{"formula": "TiS", "sg": "P63/mmc", "case": "+1.5% uniaxial strain along [11-20]", "xc": "vdW-DF-C09", "lowest Γ-point phonon frequency excluding acoustic modes (imaginary reported as negative) [1/cm]": 246.4}
{"formula": "CuPt-ordered InGaSb2", "sg": "R3m", "xc": "PET-MAD-S 1.6 (machine-learned potential)", "lowest Γ-point phonon frequency excluding acoustic modes (imaginary reported as negative) [1/cm]": 41.24}